{"formula": "tetragonal RhPtAg2Cd4", "sg": "P4/mmm", "xc": "r²SCAN+rVV10", "theoretical density [g/cc]": 11.52, "energy relative to the most stable decomposition products [meV per atom]": 25, "cohesive energy [eV per atom]": 3.13, "DOS(EF) [per eV per atom]": 0.35}
{"formula": "hexagonal K3Ba3CrAs4", "sg": "P63mc", "xc": "r2SCAN meta-GGA", "theoretical density [g/cc]": 3.91, "energy relative to the most stable decomposition products [meV per atom]": 1, "cohesive energy [eV per atom]": 3.05, "DOS(EF) [per eV per atom]": 0.26}
{"formula": "orthorhombic Sr2AuN", "sg": "Cmcm", "xc": "r2SCAN meta-GGA", "theoretical density [g/cc]": 6.82, "energy relative to the most stable decomposition products [meV per atom]": 0, "cohesive energy [eV per atom]": 3.70, "DOS(EF) [per eV per atom]": 0.082}
{"formula": "monoclinic Al2Ta4O13", "sg": "C2/m", "xc": "DFT (PBE)", "theoretical density [g/cc]": 6.68}